1. TbRhIn5 (P4/mmm): DFT-r2SCAN mean Bader basin volume V_Bader of Tb 18.5 Å3, mean Bader basin volume V_Bader of Rh 21.3 Å3, mean Bader basin volume V_Bader of In 23.9 Å3
2. LaYSc6 (P-6m2): DFT-r2SCAN elastic constant C11 82.8 GPa, elastic constant C12 33.1 GPa, elastic constant C13 23.1 GPa, elastic constant C33 97.6 GPa, elastic constant C44 27.0 GPa
3. K3VO2(SO4)2 (P21): r2SCAN shifted to the HSE06 gap refractive index along the b axis at 589 nm 1.60, refractive index (589 nm, 10° from c) 1.60, principal refractive index at 589 nm (axis close to the bc-plane normal) 1.68
4. BiTeBr (P63mc): r2SCAN+rVV10 volume 35.1 A^3/atom